First-principles data

When the (112̄0) InGaNSb surface (R3m, No. 160) (film thickness 3.9 Å) is calculated with PBEsol, the mean distance to the closest neighbouring atom is 2.093 Å, the geometric slab thickness excluding atomic radii is 3.156 Å and the shortest interatomic distance is 1.853 Å. When the (100) IrCuAl₄ surface (I422, No. 97) (film thickness 6.0 Å) is calculated with PBEsol, the mean distance to the closest neighbouring atom is 2.460 Å, the geometric slab thickness excluding atomic radii is 4.969 Å and the shortest interatomic distance is 2.438 Å. When the (10-10) surface of delta-AuSn (P63/mmc) (11.5 Å film) is calculated with PBE, the mean distance to the closest neighbouring atom is 2.842 Å, the geometric slab thickness excluding atomic radii is 9.745 Å and the shortest interatomic distance is 2.814 Å. When the (010) ZrTiNbN₃ surface (Imm2, No. 44) (film thickness 8.8 Å) is calculated with PBEsol, the mean distance to the closest neighbouring atom is 2.121 Å, the geometric slab thickness excluding atomic radii is 6.748 Å and the shortest interatomic distance is 2.061 Å. We ran PBEsol on the (100) W₃GeSi₅ surface (Fmm2, No. 42) (film thickness 4.6 Å) and found that its mean distance to the closest neighbouring atom is 2.540 Å, its geometric slab thickness excluding atomic radii is 3.101 Å and its shortest interatomic distance is 2.513 Å. When the (100) ordered PbS₀.₈Se₀.₂ surface (C2/m, No. 12) (film thickness 18.5 Å) is calculated with PBE, the mean distance to the closest neighbouring atom is 2.853 Å, the geometric slab thickness excluding atomic radii is 17.04 Å and the shortest interatomic distance is 2.684 Å. We ran PBEsol on the (100) WTiO₄ surface (Imm2, No. 44) (film thickness 6.0 Å) and found that its mean distance to the closest neighbouring atom is 1.827 Å, its geometric slab thickness excluding atomic radii is 5.271 Å and its shortest interatomic distance is 1.763 Å. When the (112̄0) AlB2-type CaGa₂ surface (film thickness 10.8 Å) is calculated with PBE, the mean distance to the closest neighbouring atom is 2.789 Å, the geometric slab thickness excluding atomic radii is 9.075 Å and the shortest interatomic distance is 2.532 Å. When the (001) surface of rock-salt CaSe (Fm-3m) (17.9 Å film) is calculated with PBE, the mean distance to the closest neighbouring atom is 2.951 Å, the geometric slab thickness excluding atomic radii is 15.00 Å and the shortest interatomic distance is 2.899 Å. We ran PBE on the (112̄0) ordered AlP₀.₄As₀.₆ surface (R3m, No. 160) (film thickness 4.0 Å) and found that its mean distance to the closest neighbouring atom is 2.361 Å, its geometric slab thickness excluding atomic radii is 2.576 Å and its shortest interatomic distance is 2.302 Å. When the (100) VMoC surface (I4̄m2, No. 119) (film thickness 4.2 Å) is calculated with PBEsol, the mean distance to the closest neighbouring atom is 2.068 Å, the geometric slab thickness excluding atomic radii is 2.534 Å and the shortest interatomic distance is 2.045 Å. We ran PBEsol on the (10-10) surface of ZrN (P63/mmc) (5.5 Å film) and found that its mean distance to the closest neighbouring atom is 2.188 Å, its geometric slab thickness excluding atomic radii is 4.045 Å and its shortest interatomic distance is 2.168 Å. When the (112̄0) ordered Ga₀.₅Al₀.₅N surface (P3m1, No. 156) (film thickness 6.3 Å) is calculated with PBE, the mean distance to the closest neighbouring atom is 1.853 Å, the geometric slab thickness excluding atomic radii is 4.869 Å and the shortest interatomic distance is 1.803 Å. When the (101̄0) ScInAl₂O₆ surface (P3̄m1, No. 164) (film thickness 11.2 Å) is calculated with PBEsol, the mean distance to the closest neighbouring atom is 1.899 Å, the geometric slab thickness excluding atomic radii is 10.49 Å and the shortest interatomic distance is 1.755 Å. When the (100) CuIn₂PS₂ surface (I4̄m2, No. 119) (film thickness 4.0 Å) is calculated with PBEsol, the mean distance to the closest neighbouring atom is 2.362 Å, the geometric slab thickness excluding atomic radii is 4.350 Å and the shortest interatomic distance is 2.271 Å. When the (100) RuNbO₄ surface (Cmmm, No. 65) (film thickness 9.7 Å) is calculated with PBEsol, the mean distance to the closest neighbouring atom is 1.936 Å, the geometric slab thickness excluding atomic radii is 8.876 Å and the shortest interatomic distance is 1.820 Å. When the (112̄0) MgCd₄Se₃Te₂ surface (R3m, No. 160) (film thickness 6.6 Å) is calculated with PBEsol, the mean distance to the closest neighbouring atom is 2.620 Å, the geometric slab thickness excluding atomic radii is 5.074 Å and the shortest interatomic distance is 2.523 Å. We ran PBE on the (11-20) surface of Ge5Si2C3 (R3m) (3.5 Å film) and found that its mean distance to the closest neighbouring atom is 1.950 Å, its geometric slab thickness excluding atomic radii is 3.549 Å and its shortest interatomic distance is 1.781 Å. We ran PBEsol on the (101̄0) AuCuSn₂ surface (P3̄m1, No. 164) (film thickness 7.3 Å) and found that its mean distance to the closest neighbouring atom is 2.628 Å, its geometric slab thickness excluding atomic radii is 5.611 Å and its shortest interatomic distance is 2.611 Å. We ran r²SCAN on the (010) BaZnF₄ surface (Cmc2₁, No. 36) (film thickness 21.8 Å) and found that its mean distance to the closest neighbouring atom is 2.101 Å, its geometric slab thickness excluding atomic radii is 20.07 Å and its shortest interatomic distance is 1.939 Å. When the (112̄0) CeNiAs surface (P6₃/mmc, No. 194) (film thickness 6.1 Å) is calculated with PBEsol, the mean distance to the closest neighbouring atom is 2.500 Å, the geometric slab thickness excluding atomic radii is 4.277 Å and the shortest interatomic distance is 2.278 Å. We ran PBEsol on the (001) surface of pyrite-type CdS2 (Pa-3) (6.3 Å film) and found that its mean distance to the closest neighbouring atom is 2.263 Å, its geometric slab thickness excluding atomic radii is 4.581 Å and its shortest interatomic distance is 2.095 Å. When the (001) ε-FeSi surface (film thickness 11.2 Å) is calculated with PBE (remark: doubtful), the mean distance to the closest neighbouring atom is 2.292 Å, the geometric slab thickness excluding atomic radii is 9.627 Å and the shortest interatomic distance is 2.271 Å. We ran PBE+D3(BJ) on a two-dimensional structure of Bi2Te3-type In₂Te₃ (R3̄m, No. 166) (1-layer) and found that its mean distance to the closest neighbouring atom is 2.933 Å, its thickness t measured between outermost atomic centres is 7.096 Å and its cell parameter a is 4.194 Å.